First-principles data

When stibnite Sb2S3 is calculated with r2SCAN+rVV10, the 1D u_rms(Sb) at 0 K is 0.044 angstrom and the 1D u_rms(S) at 0 K is 0.056 angstrom. When As1 Ba1 Bi1 O5 (space group P-1, #2) is calculated with DFT (r2SCAN), the band center of the strongest IR absorption is 719 cm-1, the intensity of the strongest infrared line is 1181 km/mol, the sum of IR intensities is 5416 km/mol and the ω_LO,max is 871 cm-1. We ran r2SCAN+rVV10 and r2SCAN on As2S5 (space group Fdd2) (remark: signs depend on the cell's orientation) and found that its piezoelectric stress coefficient e15 is -0.15 C m⁻², its piezoelectric stress coefficient e24 is 0.15 C m⁻², its piezoelectric stress coefficient e31 is -0.17 C m⁻², its piezoelectric stress coefficient e32 is -0.01 C m⁻² and its piezoelectric stress coefficient e33 is 0.03 C m⁻². When ordered Mg0.5Hg0.5S (space group P3m1, #156) is calculated with DFT (r2SCAN) (remark: signs depend on the cell's orientation), the linear electrooptic coefficient r22 (ionic term) is 3.78 pm/V, the linear electrooptic coefficient r33 (ionic term) is 0.28 pm/V, the linear electrooptic coefficient r13 (ionic term) is -2.54 pm/V and the linear electrooptic coefficient r51 (ionic term) is -2.34 pm/V.